Computed values

DFT (r2SCAN) gives tetragonal PdAlCr4S8 (palladium aluminum chromium sulfide) [I-4m2, No. 119] a B0 of 96 GPa.
DFT (r2SCAN) predicts that monoclinic intermetallic Y3Mg2Zn2 [C2/m, No. 12] has a DOS at the Fermi level of 0.81 per eV per atom.
DFT (r2SCAN) predicts that tetragonal intermetallic TaMn5Al4 [P4/mmm, No. 123] has a V/N of 14.4 Å^3/atom.
r2SCAN+rVV10 gives monoclinic PbIn2I2Cl2 [C2/m, No. 12] a hole effective mass at 8 degrees from the direction perpendicular to the bc plane of 0.21 m₀, a hole effective mass along b of 2.7 m₀ and an effective hole mass along a direction tilted 8° from the c axis of 3.0 m₀.
r2SCAN+U predicts that monoclinic NiTeO4 [P21/c, No. 14] has a rate of change of the band gap with pressure of 20.5 meV/GPa, a calculated change in band gap per unit volumetric strain of -3.25 eV, a calculated slope of the minimum direct gap vs. ln(V/V0) of -3.13 eV, a fractional change in magnetic moment per fractional change in volume of 0.04 and a bulk modulus under hydrostatic loading of 159 GPa.
DFT (r2SCAN) predicts that tetragonal intermetallic BaMn2Sn2 [I4/mmm, No. 139] has a nearest-neighbour bond length d(Mn–Sn) of 2.79 angstrom and a nearest-neighbour bond length d(Ba–Sn) of 3.68 angstrom.
DFT (r2SCAN) predicts that tetragonal intermetallic Ca2Cu4AgGa3 [P-4m2, No. 115] has a Ga 4p orbital occupancy per atom of 2.9 and a centroid of the occupied Ga 4p PDOS (EF = 0) of -2.54 eV.
DFT (r2SCAN) predicts that LaMgCu [P-62m] has a ρλ product along the least favorable axis of 18.8 ×10⁻¹⁶ Ω m².
DFT (r2SCAN) gives Mn3S4 [P-1] a largest magnetic moment from the spin density integrated over an atomic sphere of 4.04 Bohr magnetons.
DFT (r2SCAN) gives Mn2NiN [P63/mmc] a V/N of 10.8 Å^3/atom.
DFT (r2SCAN) predicts that monoclinic Mn2GaN (manganese gallium nitride) [C2/m, No. 12] has an energy width ΔE of the hyperbolic window of 0.00 eV and an average interband ε₂ between 800 and 2500 nm of 44.
r2SCAN+rVV10 shifted to the HSE06 gap gives Fr2AgBiCl6 [Fm-3m] a lowest photon energy with direct absorption coefficient α_dir ≥ 10 μm⁻¹ of 3.84 eV, a direct absorption coefficient at 589 nm of 0.00 per μm and a maximum theoretical PV efficiency for a 0.5-micrometer-thick absorber (direct absorption only) of 0.1 %.